{"compound": "w-AlN", "system": "complex formed by Zr incorporated on the Al sublattice and Y incorporated on the Al sublattice, charge 0, spin 1/2, about Cs symmetry, nucleus: Zr with 5 N at 2.05 to 2.72 Å, part of the defect and with the most spin", "method": "r²SCAN on HSE06 geometries", "remark": "hardly checked against measurements for such a metal; much of the isotropic part may be the PAW potential's error; the isotropic part is numerically unsure by about 3 MHz; the orbital term is left out, and may be large; the isotropic part lacks core polarization; in a test radical the isotropic part was over 25% off the all-electron value", "isotropic hyperfine parameter a for zirconium-91 [MHz]": 39.5}
{"compound": "monoclinic ZrO2", "space_group": "P21/c", "system": "complex formed by N incorporated on the O sublattice and N incorporated on the O sublattice, charge +1, spin 1/2, on the O site with 3 Zr at a mean 2.09 Å and the O site with 3 Zr at a mean 2.09 Å, about C1 symmetry, nucleus: Zr with 5 O at 2.10 to 2.19 Å and 2 N at 2.11 to 2.21 Å, 2.11 Å from the atom with the most spin", "method": "DD-PBE0 on HSE06 geometries", "remark": "the isotropic part is numerically unsure by about 3 MHz; the isotropic part lacks core polarization", "isotropic hyperfine parameter a for zirconium-91 [MHz]": 4.97}
{"compound": "HfZrO4", "space_group": "Pc", "system": "C on O's site next to W on Hf's site, polar orthorhombic phase, Hf and Zr in alternate (001) planes, charge -1, spin 1/2, on the O site with 1 Hf and 2 Zr at a mean 2.11 Å, about C1 symmetry, nucleus: Zr with 7 O at 2.04 to 2.24 Å, 3.41 Å from the atom with the most spin", "method": "HSE06", "remark": "hardly checked against measurements for such a metal; the isotropic part is numerically unsure by about 3 MHz; the isotropic part lacks core polarization", "isotropic hyperfine parameter a for zirconium-91 [MHz]": -13.4}